DFT results

formula & system & method & remark & energy of the parent bulk crystal relative to the bulk monoclinic (P21/c) phase [meV per cation] \\
\hline
t-HfO$_{2}$ (101) slab in vacuum (P42/nmc, 3 cation layers) & orientation given for a 3.6 × 3.6 × 5.2 Å bulk cell, each surface carrying 4 adsorbed H$_{2}$O per 45 Å² & HSE06 on r2SCAN+rVV10 geometries & not checked against measurements & 154.7 \\
free-standing (111) slab of polar orthorhombic (Pca21) ZrO$_{2}$ with 2 cation layers & c is the polar axis, 4 O per 46 Å² exchanged for F on each surface (2 F per O), faces assigned from the as-cleaved polarization & one-shot HSE06 on r2SCAN+rVV10 orbitals and geometries & not checked against measurements & 62.4 \\
a free-standing (110) film of 4 cation layers cut from tetragonal (P42/nmc) Hf0.5Zr0.5O2 & indexed on a 3.6 × 3.6 × 5.2 Å cell, Hf and Zr in alternate planes, with 2 × (O replaced by 2 F) on each face per 26 Å² cell & PBEsol on r2SCAN+rVV10 geometries & not checked against measurements & 106.6 \\